Formula, Space group, Case, Theory, Remark, Highest zone-center phonon frequency [cm-1]
BaSrAsI, R3m, biaxially strained by +1.6% in the (11-20) plane, r2SCAN, without LO-TO splitting, 147